Simulation summary

Task: estimate the r2SCAN+rVV10 result for amorphous In20Ge10As6Se64 (remark: a learned potential made the glass; this method failed its lab check; its conductivities tend to be low).
Answer: κAF at 600 K 0.175 W m-1 K-1

Task: estimate the r2SCAN result for amorphous Co0.53Hf0.18Ni0.17Fe0.12 (remark: a learned potential made the glass).
Answer: isochoric specific heat capacity from harmonic phonons at 500 K 0.303 J g⁻¹ K⁻¹ and isochoric specific heat capacity from harmonic phonons at 600 K 0.305 J g⁻¹ K⁻¹